First-principles data

orthorhombic LaNiRhAl₅ (#44); r2SCAN; volume per atom 18 Å3/atom
orthorhombic Sr₂Nb₂O₅ (#63); r2SCAN; volume per atom 14 Å3/atom
monoclinic Cr₆Pt (#12); r2SCAN; volume per atom 13 Å3/atom
ScVN2 (P63/mmc); r2SCAN; volume per atom 10 Å3/atom
AlSi3 (R3m); r2SCAN; volume per atom 21 Å3/atom
monoclinic NiSb₂Te₅ (#12); r²SCAN+rVV10; volume per atom 29 Å3/atom
trigonal MgPtP₂ (#164); r²SCAN+rVV10; volume per atom 17 Å3/atom
MnNb7Se14 (P-6); r²SCAN+rVV10; volume per atom 23 Å3/atom
orthorhombic K₂Mn₃F₉ (#65); r²SCAN+U; volume per atom 15 Å3/atom
tetragonal Mn₄Rh₅C (#84); r2SCAN; volume per atom 13 Å3/atom
tetragonal Mn₅AgAs₂ (#139); r²SCAN+rVV10; volume per atom 16 Å3/atom
orthorhombic Nb₇B₂ (#59); r2SCAN; volume per atom 15 Å3/atom
monoclinic Th₄CoPd₁₄In (#12); r2SCAN; volume per atom 18 Å3/atom
monoclinic Zn₂HfO₄ (#12); r2SCAN; volume per atom 12 Å3/atom
triclinic Sc₂CrMoN₅ (#2); r2SCAN; volume per atom 11 Å3/atom
monoclinic Hf₃O₄ (#4); r2SCAN; volume per atom 13 Å3/atom